C dangling bond (backed by three Si, a C adatom over a second-layer C) with added SH near the interface of SiO2 on the polar faces of 4H-SiC, 0.4 Å into a-SiO2 from interface 1, SiO2/4H-SiC(0001) (Si face)
functional: HSE06
remark: one site in one model; a lower structure may be missing; the passivant also bonds to other atoms; the defect moves or rebonds away from this site; a nearby site is lower; a lower state of another sort isn't counted; its depth differs with its charge; this method missed its lab check
ε(+1/0) − E_VBM, 4H-SiC: 2.03 eV